an intermediate in the gas-phase oxidative addition of N₂H₄ to MoCl₄ to give Mo(NH₂)₂Cl₄ (2S + 1 = 3, old and new bonds coexisting) was studied in PW6B95-D3(BJ)//ωB97X-D3(BJ) (remark: not checked against measurements), where its enthalpy at 298 K with respect to the infinitely separated reactants equals -102.4 kJ/mol.